According to HSE06+SOC, p-type transport in cubic CaPb3 [Pm-3m, no. 221] has a Seebeck coefficient at 900 K (doping 1e+18 per cm³) of -27 μV/K, a Seebeck coefficient at 900 K (doping 1e+19 per cm³) of -27 μV/K, a Seebeck coefficient at 900 K (doping 1e+20 per cm³) of -24 μV/K and a Seebeck coefficient at 900 K (doping 1e+21 per cm³) of 10 μV/K.
At the HSE06+SOC level, conduction-band electrons in tetragonal PtSnO4 [I4_1md, no. 109] shows a Seebeck coefficient at 900 K (doping 1e+18 per cm³) of -691 μV/K, a Seebeck coefficient at 900 K (doping 1e+19 per cm³) of -494 μV/K, a Seebeck coefficient at 900 K (doping 1e+20 per cm³) of -303 μV/K and a Seebeck coefficient at 900 K (doping 1e+21 per cm³) of -151 μV/K.
According to r2SCAN+rVV10, Sr2CaSe3 [P-3m1] (at 600 K) has a median free path (heat carriers) of 14 nm, a median speed (heat carriers) of 2.1 km/s and a median lifetime (heat carriers) of 6.4 ps.
According to PBEsol+SOC, tetragonal ZrTa2Al4 [I4/mmm, no. 139] has a superconducting temperature at other mu star (0.10) of 0.00 K and a superconducting temperature at other mu star (0.16) of 0.00 K.
At the DFT-r2SCAN level, TiRh3 [Pm-3m] shows a mean linear thermal expansion at 300 K of 8.9 ppm/K, a mean linear thermal expansion from 300 to 1000 K of 9.4 ppm/K, a fully quasi harmonic thermal expansion at 300 K of 9.4 ppm/K, an electrons part of thermal expansion of 0.1 ppm/K, a mean Gruneisen parameter at 300 K of 2.31 and a thermal pressure at 300 K of 6.6 MPa/K.
According to DFT-r2SCAN, monoclinic Na2Er2O(BO3)2 [P2_1/c, no. 14] has a rms displacement along one axis at 298 K (Na) of 0.117 Å, a rms displacement along one axis at 298 K (Er) of 0.065 Å, a rms displacement along one axis at 298 K (B) of 0.075 Å and a rms displacement along one axis at 298 K (O) of 0.088 Å.
At the DFT-r2SCAN level, orthorhombic HoCoGe [Pnma, no. 62] shows a percent change of axes for 1 percent of volume (a) of 0.34, a percent change of axes for 1 percent of volume (b) of 0.24 and a percent change of axes for 1 percent of volume (c) of 0.42.
According to DFT-r2SCAN, Nd3MnGaS7 [P63] has a percent change of axes for 1 percent of volume (a) of 0.25 and a percent change of axes for 1 percent of volume (c) of 0.50.
According to DFT-r2SCAN, monoclinic yttrium niobate (YNbO4) [P2/c, no. 13] has a rms displacement along one axis at 0 K (Y) of 0.034 Å, a rms displacement along one axis at 0 K (Nb) of 0.032 Å and a rms displacement along one axis at 0 K (O) of 0.055 Å.
According to HSE06+SOC, conduction-band electrons in orthorhombic PtSnSe [Pca2_1, no. 29] has a Seebeck coefficient at 300 K (doping 1e+18 per cm³) of -362 μV/K, a Seebeck coefficient at 300 K (doping 1e+19 per cm³) of -189 μV/K, a Seebeck coefficient at 300 K (doping 1e+20 per cm³) of -85 μV/K and a Seebeck coefficient at 300 K (doping 1e+21 per cm³) of -32 μV/K.
According to r2SCAN+SOC, electrons in Ag2In2Te3S [C2] (remark: The undoped crystal's own electrons and holes change the coefficient by 10 μV/K or more up to 10¹⁸ per cm³ at 900 K, and the second set's often at heavier doping and lower temperature too. Those values hang on the gap, and on giving electrons and holes the same relaxation time. r2SCAN usually makes a gap too narrow. HSE06 gives these bands a gap of 0.94 eV) has a Seebeck coefficient at 600 K (doping 1e+18 per cm³) of -277 μV/K, a Seebeck coefficient at 600 K (doping 1e+19 per cm³) of -118 μV/K and a Seebeck coefficient at 600 K (doping 1e+20 per cm³) of -45 μV/K.
At the r2SCAN+SOC level, p-type transport in orthorhombic zinc tantalate (ZnTa2O6) [Imm2, no. 44] shows a highest power factor over relaxation time (300 K) of 12 ×10¹⁰ W/(m K² s), a highest power factor over relaxation time (600 K) of 28 ×10¹⁰ W/(m K² s) and a highest power factor over relaxation time (900 K) of 44 ×10¹⁰ W/(m K² s).
At the r2SCAN+rVV10 level, Pb3TiO6 [Cmc21] shows a formation energy of -1.76 eV/atom.
According to DFT-r2SCAN, orthorhombic HgBeSe2 [Pna2_1, no. 33] has a rms displacement at 298 K (Se, a) of 0.103 Å, a rms displacement at 298 K (Se, b) of 0.099 Å and a rms displacement at 298 K (Se, c) of 0.098 Å.
According to r2SCAN+SOC, GeP7 [P21/c] (remark: The undoped crystal's own electrons and holes change the coefficient by 10 μV/K or more up to 10¹⁹ per cm³ at 900 K, and the second set's often at heavier doping and lower temperature too. Those values hang on the gap, and on giving electrons and holes the same relaxation time. r2SCAN usually makes a gap too narrow. HSE06 gives these bands a gap of 1.12 eV) has a undoped Seebeck coefficient (best conducting, 600 K) of 309 μV/K, a undoped Seebeck coefficient (best conducting, 900 K) of 296 μV/K, a undoped Seebeck coefficient (second, 600 K) of 15 μV/K, a undoped Seebeck coefficient (second, 900 K) of -45 μV/K, a undoped Seebeck coefficient (third, 600 K) of -245 μV/K and a undoped Seebeck coefficient (third, 900 K) of -154 μV/K.
According to r2SCAN+SOC, LaPdScTe3 [P21/m] (remark: The undoped crystal's own electrons and holes change the coefficient by 10 μV/K or more up to 10²⁰ per cm³ at 300 K, up to 10²⁰ at 600 K and up to 10²⁰ at 900 K, and the second set's often at heavier doping and lower temperature too. Those values, of which some even have their sign reversed, hang on the overlap, and on giving electrons and holes the same relaxation time. r2SCAN can close a real gap. HSE06 gives these bands no gap) has a undoped conductivity over relaxation time (300 K) of 8.3 ×10¹⁸ per Ω m s, a undoped conductivity over relaxation time (600 K) of 9.9 ×10¹⁸ per Ω m s and a undoped conductivity over relaxation time (900 K) of 12 ×10¹⁸ per Ω m s.
At the HSE06+SOC level, trigonal BaCaAg2P2 [P-3m1, no. 164] shows a undoped Seebeck coefficient (300 K) of 482 μV/K, a undoped Seebeck coefficient (600 K) of 246 μV/K and a undoped Seebeck coefficient (900 K) of 166 μV/K.
At the r2SCAN+rVV10 level, monoclinic Ag2TeSe2S [Cc, no. 9] shows a highest phonon frequency of 336 cm-1, a highest longitudinal phonon frequency at gamma of 336 cm-1, a mean phonon frequency of 120 cm-1, a Debye temperature of the mean phonon frequency of 230 K, a widest phonon gap of 80 cm-1 and a zero point energy of 22.3 meV/atom.
According to r2SCAN and HSE06, monoclinic Sr2ZnRhO6 [P2_1/c, no. 14] has an electronic permittivity of 7.43, an ionic permittivity of 25.4, a refractive index of 2.73, a birefringence of 0.033, a reflectance below the gap of 0.215 and an electronic polarisability of 19.9 Å³ per formula unit.
At the r2SCAN+SOC level, conduction-band electrons in rhombohedral rubidium bromate (RbBrO3) [R3m, no. 160] shows a highest power factor over relaxation time (300 K) of 6.1 ×10¹⁰ W/(m K² s), a highest power factor over relaxation time (600 K) of 22 ×10¹⁰ W/(m K² s) and a highest power factor over relaxation time (900 K) of 43 ×10¹⁰ W/(m K² s).
At the DFT-r2SCAN level, langasite-type STGS shows a rms displacement at 298 K (Si, c) of 0.071 Å, a rms displacement at 298 K (Si, perpendicular to c) of 0.073 Å, a rms displacement at 298 K (O, c) of 0.089 Å and a rms displacement at 298 K (O, perpendicular to c) of 0.099 Å.
At the r2SCAN+rVV10 level, PtTe2 [P-3m1] (at 300 K) shows a median speed (heat carriers along the best direction) of 1.6 km/s and a median lifetime (heat carriers along the best direction) of 21 ps.
At the r2SCAN+rVV10 level, orthorhombic CsYbCoS3 [Cmcm, no. 63] (at 300 K) shows a frequency below which heat is carried in 100 nm grains (50%) of 57 cm-1 and a frequency below which heat is carried in 100 nm grains (90%) of 113 cm-1.
At the r2SCAN+SOC level, holes in Rh2S3 [Pbcn] (remark: The undoped crystal's own electrons and holes change the coefficient by 10 μV/K or more up to 10¹⁹ per cm³ at 600 K and up to 10²⁰ at 900 K, and the second set's often at heavier doping and lower temperature too. Those values hang on the gap, and on giving electrons and holes the same relaxation time. r2SCAN usually makes a gap too narrow. HSE06 gives these bands a gap of 1.15 eV) shows a highest power factor over relaxation time (300 K) of 9.6 ×10¹⁰ W/(m K² s), a highest power factor over relaxation time (600 K) of 28 ×10¹⁰ W/(m K² s) and a highest power factor over relaxation time (900 K) of 44 ×10¹⁰ W/(m K² s).
According to DFT-r2SCAN, tetragonal Cd2OS [I-42d, no. 122] has a rms displacement along one axis at 0 K (Cd) of 0.045 Å, a rms displacement along one axis at 0 K (O) of 0.058 Å and a rms displacement along one axis at 0 K (S) of 0.054 Å.
According to PBEsol+U, BaCaFe4O8 [P-31m] has a highest polar longitudinal frequency of 809 cm-1.
According to DFT-r2SCAN, gallium(III) phosphide (GaP) has a mean static permittivity of 11.4, a mean polar phonon of 49 meV and a mean phonon of 31 meV. Measurements on it find a static permittivity of 11.1 (zincblende, 300 K).
At the HSE06+SOC level, p-type transport in triclinic MgSnF4 [P-1, no. 2] shows a Seebeck coefficient at 300 K (doping 1e+18 per cm³) of 609 μV/K, a Seebeck coefficient at 300 K (doping 1e+19 per cm³) of 411 μV/K, a Seebeck coefficient at 300 K (doping 1e+20 per cm³) of 219 μV/K and a Seebeck coefficient at 300 K (doping 1e+21 per cm³) of 59 μV/K.
According to DFT-r2SCAN, monoclinic Ag2PdPt3S8 [P2/m, no. 10] (at 600 K) has a lattice thermal conductivity (a) of 2.0 W/(m K), a lattice thermal conductivity (b) of 2.6 W/(m K) and a lattice thermal conductivity (c) of 2.1 W/(m K).
At the DFT-r2SCAN level, tetragonal Ca2BeGe2O7 [P-42_1m, no. 113] shows a mean on site force constant (Ca) of 114 N/m, a mean on site force constant (Be) of 250 N/m, a mean on site force constant (Ge) of 613 N/m and a mean on site force constant (O) of 262 N/m.
At the r2SCAN+SOC level, rhombohedral NdZnPO [R-3m, no. 166] shows a undoped Seebeck coefficient (a, 900 K) of 166 μV/K and a undoped Seebeck coefficient (c, 900 K) of -734 μV/K.
According to r2SCAN+SOC, conduction-band electrons in monoclinic Sn2SeS3 [Pm, no. 6] has a highest power factor over relaxation time (300 K) of 16 ×10¹⁰ W/(m K² s), a highest power factor over relaxation time (600 K) of 44 ×10¹⁰ W/(m K² s) and a highest power factor over relaxation time (900 K) of 73 ×10¹⁰ W/(m K² s).